Simulation summary

We ran SCAN on ZrRh2Au [P4/mmm] and found that its electronic DOS in a window of about ±0.2 eV centered on the Fermi energy is 0.785 states/eV per atom and its avg. Fermi velocity v_F is 3.246 10⁵ m/s.
We ran HSE06 on S₂Se₃TeTi₃ [P3m1, trigonal] and found that its electronic DOS in a window of about ±0.2 eV centered on the Fermi energy is 0.208 states/eV per atom.
When Al₄CuIrNi₂ [Pmm2, orthorhombic] is calculated with PBEsol (remark: doubtful: the k-mesh, or the interpolation on it, may be too coarse), the electronic DOS in a window of about ±0.2 eV centered on the Fermi energy is 0.288 states/eV per atom.
We ran PBEsol+SOC on HfInZr [I4mm, tetragonal] and found that its electronic DOS in a window of about ±0.2 eV centered on the Fermi energy is 1.002 states/eV per atom and its avg. Fermi velocity v_F is 3.553 10⁵ m/s.